DFT results

When Sc4Ag3Ga (space group P4/mmm) is calculated with DFT-PBEsol, the mean atomic volume is 19.1 A^3/atom.
We ran DFT-r2SCAN on MgCdSn2P4 (space group I-4) and found that its mean atomic volume is 25.2 A^3/atom.
We ran r2SCAN+rVV10 with independent particles and HSE06's gap, at 589 nm on LiTaTeO6 (space group R3) and found that its birefringence at 589 nm (if below the direct band gap) is 0.017 and its real part of the refractive index at 589 nm (provided the direct gap exceeds the photon energy) is 2.07.
When RbSr2BiO5 (space group Immm) is calculated with DFT-r2SCAN, the mean atomic volume is 17.3 A^3/atom.
When Tl2PdF6 (space group Fm-3m) is calculated with r2SCAN+rVV10, the density is 7.01 g/cm3, the ΔE vs. competing phases is 50 meV/atom and the cohesive energy is 3.42 eV atom⁻¹.
When BaCaPb (space group Pnma) is calculated with r2SCAN+rVV10, the E_f is -0.78 eV atom⁻¹.
We ran r2SCAN, quasi-harmonic to first order on Ni7Ir3 (space group C2/m) and found that its r²SCAN orientation-averaged coefficient of linear thermal expansion at 300 K is 9.34 ×10⁻⁶ K⁻¹, its mean linear CTE (300–1000 K, r2SCAN) is 9.7 ×10⁻⁶ K⁻¹, its mode-averaged Grüneisen parameter at 300 K calculated with the r²SCAN functional is 1.98 and its isochoric temperature derivative of pressure at 300 K from r2SCAN is 6.69 MPa/K.
When antiperovskite La3PbC is calculated with r2SCAN, at 300 K with vibrations, the V(300 K) from r2SCAN with phonon contributions is 28.98 A^3/atom.
When the (123) surface of La3Mg7Tl4 (space group Immm) is calculated with DFT-r2SCAN, the surface energy per unit area is 0.82 J m-2.
When Sc6OsO12 (space group R-3) is calculated with DFT-r2SCAN, the mean atomic volume is 11.3 A^3/atom.
When a Gd5Ni2Sb(001) slab (space group I4/mcm) is calculated with r2SCAN+rVV10, the workfunction is 3.77 eV.
When cubic hafnium pyrovanadate (space group Pa-3) is calculated with DFT-HSE06, the calculated E_gap is 4.24 eV.